Ag2MnSn [Fm-3m]
functional: DFT (PBE)
V/N: 18.8 Å^3/atom

HfFe6Ge6-type Sn₆Mn₆Lu, (0001) in-plane biaxial strain of +1%
functional: MACE-MPA-0 (machine-learned potential)
V/N: 18.5 Å^3/atom